Computed values

Task: estimate the r2SCAN on r2SCAN+rVV10 geometries result for an O atom (bonded to C and Si) of intact adsorbed Si(OEt)4 on bare (111)-oriented rhodium surface (surface concentration Γ = 1.01 nm⁻²).
Answer: Bader atomic charge q(O) in the electronic ground state -1.39 e

Q: What does optB88-vdW//rev-vdW-DF2 give for CH2CO adsorbed on the Cu(111) surface (remark: the same calculation in rev-vdW-DF2 missed its lab check)?
A: The adsorbate binding energy (negative = attractive) is -0.42 eV and the formation energy E_f with respect to gaseous CH4, H2O and H2 is 3.36 eV.